According to PBEsol, Zn6S3SeTe2 [P3m1, no. 156] has a hole effective mass mh* harmonically averaged over directions of 0.288 m0.